[r²SCAN] Hf7Ti(CN2)16 in C2: high-frequency dielectric constant ε∞ (r2SCAN) = 4.36
[r²SCAN] CuGa₂AsS₂ in I4̄m2, tetragonal: high-frequency dielectric constant ε∞ (r2SCAN) = 9.42
[r²SCAN] HgGa₂Te₄ (mercury gallium telluride) in I4̄2m, tetragonal: high-frequency dielectric constant ε∞ (r2SCAN) = 10.40
[r²SCAN] LiGaGe₂Se₆ in Cc, monoclinic: high-frequency dielectric constant ε∞ (r2SCAN) = 5.85